Simulation summary

wurtzite ZnO doped with 50% Mg on the cation sites, (0001) epitaxial film, biaxial strain of 0%, alloy modelled by one Zn₂₄Mg₂₄O₄₈ SQS, spatially uniform P reversal passing through hexagonal BN-like layers by DFT (LDA) (remark: the same calculation in r2SCAN+rVV10 missed its lab check; real films switch at far lower fields) => forward-switching intrinsic Ec, from the steepest gradient of the energy–polarization path 22.6 MV/cm, intrinsic switching field from the maximum slope of the energy path, backward 22.9 MV/cm
cristobalite-like germanium(IV) selenide in I4̄2d, #122, Cl in an interstitial position (Clᵢ), chemical potentials referenced to the elemental phases by r2SCAN+rVV10 with HSE06 band edges (remark: a lower state may be missing; not checked against measurements) => formation energy with the Fermi level at midgap 0.86 eV, equilibrium charge state for a mid-gap Fermi level 1 e
hydroxylated (101) surface of α-cristobalite SiO₂ with 4.9 single silanol groups nm⁻², etch step (*CH2)(*O)2SiF + HF(g) + H2O(g) → (*O)2SiF2 + *CH3 + H2O(g) (HF breaking the Si-C back bond, with H2O as the proton's relay; CH2 in place of one of the site's O neighbours), 1.63 nm² surface cell by rev-vdW-DF2//r2SCAN+rVV10 (remark: r2SCAN+rVV10 missed its lab check on barriers) => barrier height measured from the adsorbed state 2.24 eV, ΔETS (relative to the separated reactants) 1.00 eV, backward barrier from the adsorbed product state 1.81 eV
zinc-blende-type AlN alloyed with Mg and Mo at cation fractions of 12.5% and 4.17%, respectively, fully relaxed Al₄₀Mg₆Mo₂N₄₈ supercell, one special quasi-random structure by DFT (LDA) (remark: not checked against measurements) => energy difference from the wurtzite phase, E − E_wurtzite 50.2 meV per formula unit
niobium indium carbide MAX phase in P6₃/mmc, #194, r2SCAN-optimized geometry by DFT (PBEsol) => ballistic conductance per unit area across the (0001) plane 0.394 ×10¹⁵ S/m², ballistic conductance per unit area across the (101̄0) plane 0.550 ×10¹⁵ S/m², ballistic conductance per unit area across the (112̄0) plane 0.548 ×10¹⁵ S/m², ballistic conductance per unit area across the (101̄1) plane 0.549 ×10¹⁵ S/m²
gas-phase reaction W(tBu)Cl5 → WCl5 + tBu by CCSD(T)//PBE0-D3(BJ) (remark: spin-orbit coupling is treated only roughly) => enthalpy of bond dissociation at 298 K 72.2 kJ/mol
wurtzite gallium(III) nitride, Nb substitutional on Ga (Nb_Ga), +2 charge state, excluding phonon scattering by free carriers, isotropic average by r2SCAN + T-matrix and Boltzmann transport (remark: this method missed its lab check on dopants that give free carriers; the defect's scattering is probably a little low) => κ_lat(300 K) at a defect concentration of 1×10¹⁷ cm⁻³ 240 W/(m K), kL (300 K, defect conc. 1e18 cm⁻³) 239 W/(m K), lattice heat conductivity for 1 × 10¹⁹ defects per cubic centimeter at 300 K 224 W/(m K), 300 K lattice thermal conductivity at a defect density of 1E20 cm-3 155 W/(m K), lattice thermal conductivity at 300 K for a defect concentration of 1 × 10²¹ cm⁻³ 65.3 W/(m K)
a-InGaZnO₄ (cooling rate 270 K/ps), Ga atom (neighbours O at 1.79, 1.85 and 1.88 Å; H at 1.58 Å; nearest metal Zn at 2.93 Å; 1.58 Å from the defect) at an O vacancy holding one H (charge -1; as H on metal; the missing O was bonded to 2 In and 2 Ga; nearest metals Ga at 2.1 Å, In at 2.4 Å, Ga at 2.4 Å, In at 2.8 Å and In at 3.2 Å) by LAK on r2SCAN geometries (remark: such values missed their lab check; a learned potential made the glass; it may ionize in a larger cell; metals trap two of the electrons, and in HSE06 such forms are almost never as stable as charge +1; includes a lasting rearrangement of the glass; the sign means little, as η is near 1) => ⁷¹Ga quadrupolar coupling constant C_Q 23.1 MHz, quadrupole asymmetry parameter η 0.98
amorphous WO3 with 4.1 OH per nm² (a model of tungsten's native oxide), reaction Hf(MeCp)2Me2 → Hf(MeCp)2Me* + Me* (Hf(MeCp)2Me2 = dimethylbis(methylcyclopentadienyl)hafnium), 1.46 nm² cell by rev-vdW-DF2//r2SCAN+rVV10 (remark: r2SCAN+rVV10 missed its lab check on barriers; one patch of a glass that a learned potential made) => barrier height measured from the adsorbed state 0.76 eV, saddle-point energy relative to the isolated reactants -0.11 eV
gas-phase reaction AsCl3 + HF → AsFCl2 + HCl by ωB97M(2)//PBE0-D3(BJ) => reaction enthalpy at 298 K -2.3 kJ/mol
MgO in Fm-3m, C on Mg's site, charge -2, 2 unpaired electrons, C relaxed off the site, like an interstitial beside a vacancy, no free-carrier scattering, 1e20 defects/cm³ by PBEsol (partly with r2SCAN force constants) + T-matrix and Boltzmann transport (remark: the same calculation in r2SCAN missed its lab check on dopants that give free carriers; leaves out scattering by the defect's spin or reorientation) => LTC at 300 K with the defect modelled solely by its mass difference ΔM 51.8 W/(m K)
gas-phase dissociation GaMeI → GaI + CH3 by CCSD(T)//ωB97X-D3(BJ) (remark: not checked against measurements) => 0 K bond dissociation energy 0.90 eV
InMgY in P6̄2m, #189, r2SCAN-optimized geometry by hybrid DFT (HSE06) => average carrier speed at the Fermi level 5.68 ×10⁵ m/s
pristine W(110), O atom (in CO; bonded to C, and to 2 W of the surface) of the adsorbed product of the step Mo(CO)6 → Mo(CO)5* + CO*, areal coverage of 0.88 per square nanometer by RPBE ΔSCF on r2SCAN+rVV10 geometries (remark: not checked against measurements; the product may have lower forms) => chemical shift ΔEb of the O 1s photoelectron line against C-bonded O in Mo hexacarbonyl vapour, on adding the substrate's work function before adsorption -3.05 eV
aqueous [Ga(C3H4N2)(H2O)5]³⁺, octahedral, singlet, ligand bound by 1 ring N, protonated at ring N; ligand, in any protonation state: imidazole by B3LYP-D4/C-PCM with no outer waters => gallium–ring nitrogen bond length 1.976 Å, shortest Ga–O(water) distance 2.014 Å, maximum Ga–O distance to coordinated water 2.033 Å
polar orthorhombic (Pca21) ZrO₂ with Mg on 3.12% of the cation sites and compensating vacancies on 1.56% of the O sites, epitaxially strained to the (111) plane of the polar phase at -2% biaxial strain, in its own lowest-energy orientation, single Zr₃₁MgO₆₃ SQS by HSE06 on r2SCAN+rVV10 geometries (remark: not checked against measurements) => ΔE relative to the polar Pca2_1 film 0.0 meV per formula unit
monoclinic (P21/c) HfO2 with Ba on 3.12% of the cation sites and compensating vacancies on 1.56% of the O sites, clamped to the polar phase's (111) plane at -1% biaxial strain, in its own lowest orientation, one quasi-random Hf31BaO63 cell by r2SCAN+rVV10 => crystallographic density 9.945 g/cc, effective polar phonon frequency 296 cm⁻¹
reaction CCHCHCCCHO* + O* → CCHCHCCCO* + OH* on the Ir(211) surface by RPBE//rev-vdW-DF2 (remark: not checked against measurements) => ΔE of reaction with adsorbates at infinite separation -0.04 eV
bilayer of WSSe (Se-W-S from the bottom) on MoSe2 midway between AbA BcB and AbA CaC stacking, atomic planes listed from the bottom, A/B/C for anions, layers strained to share one in-plane unit cell by RPA@PBEsol on r2SCAN+rVV10 geometries (remark: not checked against measurements; sensitive to the layer spacing, which this method didn't relax) => energy difference ΔE with respect to the AbA BcB stacking order 13.87 meV per unit cell
aqueous cleavage of the Si-H bond of Si-H on the dimer of a nine-atom cage cut from Si(100) and capped with H (a cluster model of silicon) by OH⁻, explicit solvation by 3 further H2O, 1 mol dm⁻³ etchant, by an associative mechanism by ωB97M-V/SMD//B3LYP-D4 (remark: this method missed its lab check) => activation free energy at 25 °C (largest rise from the reactants or any earlier minimum) 72.0 kJ/mol, log10(k_Eyring/s⁻¹) per bond at 25 °C with 1 mol/L etchant 0.2, log_10 of the per-bond second-order Eyring rate constant (M⁻¹ s⁻¹) at 25 °C in the dilute limit 0.2
CHCHCHC* → CHCHC* + CH* on the Si-terminated ZrSi₂(021) surface (c < a < b) by harmonic transition-state theory on rev-vdW-DF2 (remark: this method missed its lab check on barriers) => decadic logarithm of the forward rate coefficient in s⁻¹ at 200 °C 0.2, decadic logarithm of the forward rate coefficient in s⁻¹ at 300 °C 2.5, decadic logarithm of the forward rate coefficient in s⁻¹ at 400 °C 4.1, base-10 logarithm of the per-site reverse rate constant in s⁻¹ at 300 °C and unit coverages -3.9
isolated neutral B–Na atom pair, lowest-energy state found, separate α and β spatial orbitals by scalar-relativistic r2SCAN => expectation value of the S² operator with the atoms 0.05 Å apart 2.01, expectation value of the S² operator with the atoms 0.07 Å apart 2.01, expectation value of the S² operator with the atoms 0.1 Å apart 2.01, expectation value of the S² operator with the atoms 0.125 Å apart 2.02, expectation value of the S² operator with the atoms 0.15 Å apart 2.02, expectation value of the S² operator with the atoms 0.2 Å apart 2.03
the gas-phase ion-pair formation e⁻ + MoCl4(OMe) → MoCl3(OMe)⁺ + Cl⁻ + e⁻ by ωB97M-V//ωB97X-D3(BJ) (remark: not checked against measurements) => thermochemical threshold at 0 K 6.85 eV
the gas-phase dissociative ionization e⁻ + InMe2(CH2Ph) → InMe2 + CH2Ph⁺ + 2 e⁻ by r2SCAN-D4//ωB97X-D3(BJ) (remark: not checked against measurements) => thermochemical threshold at 0 K 9.31 eV